{"compound": "AuSn4Sb", "space_group": "C2/c", "system": "(001) surface, 11.8 Å film", "method": "HISS", "calculated energy band gap [eV]": 0.00}
{"compound": "BaMnP2Se8", "space_group": "P-3", "system": "(10-10) surface, 10.5 Å film", "method": "HSE06", "calculated energy band gap [eV]": 0.56}